{"formula": "H5As2PO10", "sg": "P-1", "xc": "PBEsol+D3(BJ)", "remark": "doubtful: it includes the strain energy of another functional's geometry", "energy of mixing from H5As3O10 and H5P3O10 in the P-1 structure [meV/atom]": 36.33}